Computed values

1. La2Sc2Sn2O (I4/mmm): r2SCAN EFG V_zz (La) 4.73 ×10²¹ V/m², EFG asymmetry parameter η at the La site 0.00, size of the La NMR quadrupolar coupling C_Q 23.5 MHz, highest pure quadrupole resonance frequency of lanthanum 5.04 MHz, EFG V_zz (Sc) -1.46 ×10²¹ V/m², EFG asymmetry parameter η at the Sc site 0.43